Computed values

r2SCAN+rVV10 gives α-PbO2-type TiO2 with 4 Mg for Ti and 8 Ta for Ti in 12 formula units (lowest arrangement found, stress-free, space group P-1) (remark: not checked against measurements; the α-PbO2-type cell's phonons weren't tested) a mean Ta–X distance (X = bonded atom) of 1.967 Å, a CN_eff(Ta) of 5.5, a mean Mg–X distance (X = bonded atom) of 2.080 Å and a CN_eff(Mg) of 5.9.